r²SCAN predicts that Ge-site-doped SiGe (F-43m) with 7.3×10²⁰ Mg atoms per cm³ (3.12% of that sublattice) (chemically ordered alloy, periodic neutral impurities, r2SCAN lattice of the undoped host, spin-orbit coupling neglected) (remark: not checked against measurements; its carriers are neither clearly free nor bound) has a change in CBM energy due to doping, with the host atom cores as reference of 0.071 eV, a Bloch character retained by the conduction band edge of 96 %, a Mg character at the bottom of the conduction band of 0.3 % and an Ec(minority spin) − Ec(majority spin) of 0.013 eV.

HSE06 on r²SCAN geometries gives F-43m BP with [Cd_B] = 2.7×10²¹ cm⁻³ (6.25% of B sites) (neutral dopants in a periodic supercell, undoped r2SCAN lattice parameters, without SOC) (remark: not checked against measurements; its carriers are neither clearly free nor bound) a change in CBM energy due to doping, with the host atom cores as reference of 0.187 eV, a Bloch character retained by the conduction band edge of 89 % and a Cd character at the bottom of the conduction band of 5.5 %.

LAK on r²SCAN geometries predicts that Si (Fd-3m) with Mg on 0.781% of the Si sites (3.9×10²⁰ cm⁻³) (periodic array of neutral dopants, at the undoped r2SCAN lattice, no spin-orbit coupling) (remark: not checked against measurements; its carriers are neither clearly free nor bound) has a change in CBM energy due to doping, with the host atom cores as reference of 0.032 eV, a Bloch character retained by the conduction band edge of 98 %, a Mg character at the bottom of the conduction band of 0.2 % and an Ec(minority spin) − Ec(majority spin) of 0.010 eV.

r²SCAN gives 4H-SiC (P63mc) doped with beryllium to 3.0×10²¹ cm⁻³ (6.25% of the silicon sites) (charge-neutral periodic doping, hexagonal site bonded to 4 carbon atoms, cell fixed to the undoped r2SCAN lattice, dopant site symmetry 3m, no spin-orbit interaction) (remark: not checked against measurements; another form is close in energy, and other methods may prefer it; its carriers are neither clearly free nor bound) a change in CBM energy due to doping, with the host atom cores as reference of 0.269 eV, a Bloch character retained by the conduction band edge of 98 %, a Be character at the bottom of the conduction band of 0.6 % and an Ec(minority spin) − Ec(majority spin) of 0.015 eV.

r²SCAN predicts that Ge:O (Fd-3m, 3.12 at.% substitutional, N_O = 1.4×10²¹ cm⁻³) (periodic array of neutral dopants, at the undoped r2SCAN lattice, site symmetry mm2, no spin-orbit coupling, conduction band edge taken at L) (remark: not checked against measurements; the host is distorted throughout the cell; another form is close in energy, and other methods may prefer it; its carriers are neither clearly free nor bound) has a change in CBM energy due to doping, with the host atom cores as reference of 0.108 eV, a Bloch character retained by the conduction band edge of 73 % and an O character at the bottom of the conduction band of 1.1 %.